[DFT (r2SCAN)] WTeS (space group F-43m): normalized volume derivative of the magnetic moment, (V/M)(dM/dV) = 2.11, bulk modulus B = 67.5 GPa
[DFT (r2SCAN)] Fe2IrSi (space group F-43m): normalized volume derivative of the magnetic moment, (V/M)(dM/dV) = 0.80, bulk modulus B = 235 GPa
[DFT (r2SCAN)] V5MoFe4 (space group P4/mmm): normalized volume derivative of the magnetic moment, (V/M)(dM/dV) = 2.58, bulk modulus B = 136 GPa
[DFT (r2SCAN)] Ba3Pt2O9 (space group R-3c): normalized volume derivative of the magnetic moment, (V/M)(dM/dV) = 0.00, bulk modulus B = 84.3 GPa
[DFT (r2SCAN)] ThCr2Si2-type CeNi2As2: normalized volume derivative of the magnetic moment, (V/M)(dM/dV) = 1.06, bulk modulus B = 108 GPa
[DFT (r2SCAN)] Sr2ZnNbO6 (space group C2/m): normalized volume derivative of the magnetic moment, (V/M)(dM/dV) = 0.37, bulk modulus B = 140 GPa
[DFT (r2SCAN)] Y2Mn2GeSiC (space group Cm): normalized volume derivative of the magnetic moment, (V/M)(dM/dV) = 1.39, bulk modulus B = 96.5 GPa
[r2SCAN+rVV10] Y3FeTe (space group P21/m): normalized volume derivative of the magnetic moment, (V/M)(dM/dV) = 0.73, bulk modulus B = 59.2 GPa
[DFT (r2SCAN)] La3Zn2 (space group I4/mmm): normalized volume derivative of the magnetic moment, (V/M)(dM/dV) = 1.70, bulk modulus B = 37.8 GPa
[DFT (r2SCAN)] Sc6TiIn5 (space group Cmmm): normalized volume derivative of the magnetic moment, (V/M)(dM/dV) = 0.56, bulk modulus B = 74.4 GPa
[DFT (r2SCAN)] TbCo4B4 (space group P42/nmc) (remark: 4f moments left out): normalized volume derivative of the magnetic moment, (V/M)(dM/dV) = 2.44, bulk modulus B = 234 GPa
[DFT (r2SCAN)] Hf6InBi (space group Pm-3): normalized volume derivative of the magnetic moment, (V/M)(dM/dV) = 1.68, bulk modulus B = 111 GPa
[DFT (r2SCAN)] MgCo2Al3 (space group P4/mmm): normalized volume derivative of the magnetic moment, (V/M)(dM/dV) = 1.16, bulk modulus B = 103 GPa
[DFT (r2SCAN)] LaCoIr2Al4 (space group R-3m): normalized volume derivative of the magnetic moment, (V/M)(dM/dV) = 9.00, bulk modulus B = 118 GPa
[DFT (r2SCAN)] HfMn3 (space group P3m1): normalized volume derivative of the magnetic moment, (V/M)(dM/dV) = 1.26, bulk modulus B = 81.4 GPa
[r2SCAN+U] Cu3CoF8 (space group P1): normalized volume derivative of the magnetic moment, (V/M)(dM/dV) = -0.04, bulk modulus B = 27.3 GPa